Simulation summary

- YTiF6 (Fm-3m, No. 225), (110) in-plane biaxial strain of +0.5%: DFT-r2SCAN (remark: doubtful: the run may have ended in a false, metastable or unconverged electronic or spin state) mean density of states in a window of roughly ±0.2 eV centred on E_F 0.935 states/eV per atom, near-E_F spin polarization 100 %, strain energy E_s 0.256 meV atom⁻¹, average in-plane stress (σ_xx + σ_yy)/2 (tensile > 0) 0.731 GPa
- Ti3IrN (Pm-3m): DFT-PBEsol compression modulus 228 GPa
- AuNi2InSn4 (P-3m1, No. 164), (11-20) in-plane biaxial strain of +1%: DFT-PBEsol mean density of states in a window of roughly ±0.2 eV centred on E_F 0.421 states/eV per atom, strain energy E_s 1.699 meV atom⁻¹, average in-plane stress (σ_xx + σ_yy)/2 (tensile > 0) 1.338 GPa
- Sc2MnCuGe4 (Amm2, No. 38): DFT-PBEsol magnetization M 0.14 Bohr magnetons per atom